We ran r2SCAN ΔSCF on r2SCAN+rVV10 geometries on a surface Pd atom (bonded to 9 Pd, and to Ru of the adsorbate; 0.1 Å above the adsorbate-free surface's top heavy atom; one of 2 alike) beside intact adsorbed Ru(EtCp)2 on bare Pd(111) slab (adsorbate coverage of 0.95 per nm²) (remark: its lab check passed, but had no case like this; partly dissociated, with a bond stretched by over 18%) and found that its core-level Pd 3d5/2 binding energy (from the Fermi level, calibrated to one measured line) is 335.14 eV, its core-level Pd 3d5/2 binding-energy shift (relative to the substrate's own line) is 0.05 eV, its initial-state part of the Pd 3d5/2 shift (relative to the substrate's own line) is -0.17 eV and its final-state (screening) part of the Pd 3d5/2 shift (relative to the substrate's own line) is 0.22 eV.